Formula	Symmetry	Case	Method	Remark	Result
Cs2RbNbOF5	I4mm	(100) surface, 9.9 Å film	DFT-PBEsol	-	work function 2.06 eV
WMo₃P₆As₂	Cm, no. 8	Te_P defect (site 2 of 6), 1-in-18 replacement	r²SCAN+SOC	doubtful: it includes the strain energy of another functional's geometry	substitution energy 2.53 eV